Simulation summary

r²SCAN predicts that NbN (I41md) (-1.5% biaxial strain in the (001) plane) has a lowest Γ-point phonon frequency excluding acoustic modes (imaginary reported as negative) of 224.7 cm-1.
r²SCAN predicts that orthorhombic iron diphosphide (Pnnm) (constrained to the FeAs$_2$ lattice) has a lowest Γ-point phonon frequency excluding acoustic modes (imaginary reported as negative) of 161.7 cm-1.
Tersoff (force field) predicts that rhombohedral SiGe (R3m) (+2.4% isotropic strain within the (0001) plane) has a lowest Γ-point phonon frequency excluding acoustic modes (imaginary reported as negative) of 168.9 cm-1.
EAM (force field) gives PdPtNi (P3m1) a lowest Γ-point phonon frequency excluding acoustic modes (imaginary reported as negative) of 72.40 cm-1.